First-principles data

[HSE06 hybrid DFT] Nb1 O12 P3 Sn1 (R3c, rhombohedral): theoretical band gap = 4.71 eV